r2SCAN+rVV10 predicts that alpha-sodium aluminum dioxide has a theoretical density of 3.65 g/cm3, a ΔE vs. competing phases of 5 meV atom⁻¹ and a cohesive energy of the solid of 5.48 eV/atom. Experimentally, it has a density of 3.61 g/cm³ (α-NaFeO2 type, high-pressure form, synthesised at 110 kbar and 900 C).
r2SCAN+rVV10 gives MoIn<sub>8</sub>As<sub>7</sub>S<sub>32</sub> (I-4) a theoretical density of 3.49 g/cm3, a ΔE vs. competing phases of 119 meV atom⁻¹ and a cohesive energy of the solid of 3.39 eV/atom.
DFT (r2SCAN) predicts that Zr<sub>3</sub>ScSb<sub>2</sub> (P4/nmm) has a theoretical density of 6.81 g/cm3, a ΔE vs. competing phases of 1 meV atom⁻¹, a cohesive energy of the solid of 5.16 eV/atom and a density of states at the Fermi energy of 0.87 per eV per atom.
DFT (PBEsol) gives InZr<sub>2</sub>N (P6<sub>3</sub>/mmc) a theoretical density of 7.58 g/cm3, a ΔE vs. competing phases of -32 meV atom⁻¹ and a density of states at the Fermi energy of 0.40 per eV per atom. As measured, it has a density of 7.53 g/cm³ (hexagonal, X-ray density).
DFT (r2SCAN) predicts that Hg<sub>3</sub>Ti<sub>5</sub> (P4/mmm) has a theoretical density of 9.59 g/cm3, a ΔE vs. competing phases of 26 meV atom⁻¹, a cohesive energy of the solid of 3.21 eV/atom and a density of states at the Fermi energy of 0.78 per eV per atom.
DFT (LDA) predicts that IrMg<sub>2</sub>Si (P6<sub>3</sub>/mmc) has a theoretical density of 6.96 g/cm3, a ΔE vs. competing phases of -73 meV atom⁻¹ and a density of states at the Fermi energy of 0.20 per eV per atom.
DFT (r2SCAN) gives ScHfRh2 (Fm-3m) a theoretical density of 10.54 g/cm3, a ΔE vs. competing phases of 22 meV atom⁻¹, a cohesive energy of the solid of 6.31 eV/atom and a density of states at the Fermi energy of 0.78 per eV per atom.
DFT (r2SCAN) predicts that Ir<sub>8</sub>As<sub>23</sub>S (Pm) has a theoretical density of 8.87 g/cm3, a ΔE vs. competing phases of 29 meV atom⁻¹ and a cohesive energy of the solid of 4.41 eV/atom.
DFT (r2SCAN) predicts that IrSnSe (P2<sub>1</sub>/c) has a theoretical density of 10.59 g/cm3, a ΔE vs. competing phases of 11 meV atom⁻¹ and a cohesive energy of the solid of 4.74 eV/atom.
r2SCAN+rVV10 predicts that MgTiNi2Sb2 (I-42d, no. 122) has a theoretical density of 6.87 g/cm3, a ΔE vs. competing phases of -72 meV atom⁻¹ and a cohesive energy of the solid of 4.31 eV/atom.
DFT (r2SCAN) predicts that ZrSi2 (Cmcm) has a theoretical density of 4.87 g/cm3, a ΔE vs. competing phases of -4 meV atom⁻¹, a cohesive energy of the solid of 5.67 eV/atom and a density of states at the Fermi energy of 0.21 per eV per atom. Experiment gives it a density of 4.88 g/cm³ (orthorhombic, theoretical density).
DFT (r2SCAN) gives eta-Fe<sub>6</sub>W<sub>6</sub>C a theoretical density of 14.40 g/cm3, a ΔE vs. competing phases of 76 meV atom⁻¹, a cohesive energy of the solid of 6.37 eV/atom and a density of states at the Fermi energy of 0.59 per eV per atom.
DFT (r2SCAN) gives AgCuZnSiTe4 (I-4) a theoretical density of 5.71 g/cm3, a ΔE vs. competing phases of 25 meV atom⁻¹ and a cohesive energy of the solid of 2.96 eV/atom.
DFT (r2SCAN) gives zirconium(IV) pyrophosphate (Pnnm) a theoretical density of 2.81 g/cm3, a ΔE vs. competing phases of 20 meV atom⁻¹ and a cohesive energy of the solid of 6.05 eV/atom. When ZrP2O7 (cubic, Pa-3) is measured, the density is 3.135 g/cm³.
DFT (r2SCAN) predicts that Co<sub>21</sub>Sc<sub>2</sub>B<sub>6</sub> (Fm-3m) has a theoretical density of 7.93 g/cm3, a ΔE vs. competing phases of 43 meV atom⁻¹, a cohesive energy of the solid of 5.17 eV/atom and a density of states at the Fermi energy of 0.85 per eV per atom.
r2SCAN0 predicts that LuSr<sub>11</sub>Ba<sub>24</sub>O<sub>36</sub> (Pmmm) has a theoretical density of 5.95 g/cm3 and a ΔE vs. competing phases of 36 meV atom⁻¹.